Calculated properties

Q: What does DFT-LDA give for triclinic ordered Hf₀.₁₂₅Zr₀.₈₇₅O₂ [P1] (remark: doubtful: it includes the strain energy of another functional's geometry)?
A: The mixing energy relative to HfO₂ and ZrO₂ in the Pbca structure is 0.181 meV/atom.